compound	space group	method	magnetic moment [μB per atom]
CuZn₂GaTe₄	I4̄2m	HSE06	0.0
Sn4TeS3	P-1	r2SCAN+rVV10	0.0
K2Ga3	I4/mmm	r2SCAN	0.0
YFe₂Si₂	I4/mmm	r2SCAN+rVV10	1.0
Sr₂GaSbO₆	I4/m	r2SCANh	0.0
MgCdZn2Te4	I-4	HSE06	0.0
Mn₇F₁₆	R3̄	r2SCAN	0.0
CaLaCrTiO6	P21	r2SCAN+U	0.0